Computed values

According to WC, MnCu3O4 in Fmmm (remark: doubtful: it includes the strain energy of another functional's geometry) has an E_f of -0.9 eV/atom. At the r2SCAN level, ScCu3Ga2 in P63/mmc shows an E_f of -0.3 eV/atom. At the PBEsol+D3(BJ) level, Mg2ZnO3 in P4/nmm (remark: doubtful: it includes the strain energy of another functional's geometry) shows an E_f of -2.5 eV/atom. At the HSE06 level, Cs2Hg2Br2ICl3 in Pm (remark: doubtful: it relaxed to a cell whose proportions differ from the given one's by over 8%) shows an E_f of -1.2 eV/atom.